Our DFT code (r2SCAN) gives GaN, doped with 10^16.5 cm⁻³ Mg, grown at 1400 °C with anion share 1 and 10^−1 bar of hydrogen, annealed at 800 °C (remark: hydrogen from H2 or its compound with the anion, whichever gives it the lower chemical potential) a Fermi level at 300 K of 0.230 eV.
VASP (PBEsol) gives aluminum-doped GeO₂ containing 45 mol% SnO₂, with a dopant concentration of 10^16 cm⁻³, after growth in 10^−4 bar of hydrogen at 700 °C and anion share 0.3 (remark: hydrogen from H2 or its compound with the anion, whichever gives it the lower chemical potential) a Fermi level at 300 K of 0.959 eV, a log10 of the compensating charge per cm³ of 16.89 and a supersaturation of -0.0922 eV.
VASP (PBEsol with hybrid band edges) gives lithium-doped ZnO with a dopant concentration of 10^15 cm⁻³, annealed at 950 °C after growth at 950 °C, an anion share of 0.85 and a hydrogen partial pressure of 10^0 bar (remark: hydrogen from H2 or its compound with the anion, whichever gives it the lower chemical potential) a Fermi level at 300 K of 0.399 eV, a log10 of the solubility per cm³ of 20.68 and a supersaturation of -1.26 eV.
VASP (PBEsol with hybrid band edges) predicts that gallium-doped GeO₂ with a dopant concentration of 10^19 cm⁻³, annealed at 600 °C after growth at 600 °C, an anion share of 1 and a hydrogen partial pressure of 10^−1 bar (remark: hydrogen from H2 or its compound with the anion, whichever gives it the lower chemical potential) has a Fermi level at 300 K of 0.559 eV, an acceptor level of 0.178 eV, a log10 of the solubility per cm³ of 17.66 and a supersaturation of 0.373 eV.